Computed values

* monoclinic hafnium oxide (P2_1/c), V_O–S_O complex, 3-fold Hf-coordinated O site (mean distance 2.08 Å) and 3-fold Hf-coordinated O site (mean distance 2.08 Å), total magnetic moment 1 μB for q = -1 and 0 μB for q = -2: DD-r2SCAN (remark: it has rearranged away from the named sites; one charge is never the lowest (negative U); such values missed their lab check) structural relaxation energy of the q = -1 state from the atomic positions of the q = -2 state 0.79 eV, S (q = -1, from the q = -2 geometry) 29, 1D effective phonon energy ħΩ, charge -1, -1/-2 CCD 20 meV, structural relaxation energy of the q = -2 state from the atomic positions of the q = -1 state 0.69 eV, S (q = -2, from the q = -1 geometry) 24, 1D effective phonon energy ħΩ, charge -2, -1/-2 CCD 20 meV
* adsorbate-free Rh(111), band of the Rh-O stretch of O bonded to Mo and Rh (one mode per cell) at the reacting site after the step MoO2Cl* → MoO2* + Cl* (earlier: MoO2Cl2 dissociates at its bond to Cl), 1.0 nm² surface cell: GGA-PBEsol (remark: not checked against measurements; the product may have lower forms) IR intensity per cell from the dynamic dipole normal to the surface 4.7 km/mol
* surface reaction NiCl2(a) → NiCl(a) + Cl(a) on the Si termination of NiSi2(111) in the presence of 15.6 preadsorbed Si atoms per nm², supercell area of 1.15 nm²: rev-vdW-DF2 (remark: this method puts whole depositions too far uphill; an adsorbed state may be short-lived; it may split as it lands) energy change of the surface reaction, each species adsorbed on its own -0.39 eV
* amorphous ternary oxide containing gallium and zinc in a mole ratio of 5 to 1, Zn atom (bonded to 5 O at 1.92 to 2.27 Å), defect-free, melt-quenched sample 7: r²SCAN (remark: such values missed their lab check; a learned potential made the glass; the sign means little, as η is near 1) C_Q(⁶⁷Zn) 16.2 MHz, quadrupolar asymmetry parameter ηQ 0.94
* freestanding Hf0.5Zr0.5O2 membrane with (110) faces and 4 cation layers, derived from the centrosymmetric Pbcn polymorph, indices based on a 5.0 × 5.7 × 5.2 Å unit cell, layered Hf/Zr ordering, 2 adsorbed H2O per face, 39 Å² surface cell: LDA on r2SCAN+rVV10 geometries (remark: not checked against measurements) formation energy relative to monoclinic P21/c bulk and gas-phase H2O at 0 K 141.8 meV per cation, polymorph energy of the bulk from which the slab was cut, measured from the monoclinic (P21/c) bulk 194.3 meV per cation
* the aqueous cleavage of the Si-N bond of Si(OSi(OH)3)(OH)2-NHSiH3 (a cluster model of nitride with silica on it) by OH⁻ with N(CH3)4⁺, 3 further explicit waters, etchant at 1 mol/L, its parts already together, associative path: PBE0-D3(BJ)/SMD//B3LYP-D4 (remark: this method missed its lab check) ΔGRC relative to isolated reactants (T = 25 °C) -38.9 kJ/mol, ΔG_TS1 referenced to the separate reactants (Si–O bond making and H transfer, T = 25 °C) 11.1 kJ/mol, free energy of intermediate 1 (adduct) at 25 °C with respect to the separated reactants -5.3 kJ/mol, ΔG‡(TS2, H transfer) measured from the separated reactants at 25 °C 12.3 kJ/mol, G(INT2, adduct) − G(separated reactants) at 25 °C -4.4 kJ/mol, relative free energy of the product complex (PC) at 25 °C, with the sum of the isolated reactants set to zero -63.6 kJ/mol
* α-Al2O3 (R-3c), C on Al's site next to Ge on Al's site, charge 0, C3 symmetry: PBEsol at r2SCAN's lattice average distance between the defect C atom and 3 neighboring O atoms 1.495 Å
* tetragonal zirconium trialuminide (I4/mmm), tetragonal D0₂₃ phase, Pearson symbol tI16: r²SCAN (remark: not checked against measurements) area-normalized bulk ballistic conductance G_bal/A along [100] at 300 K 0.435 ×10¹⁵ S/m²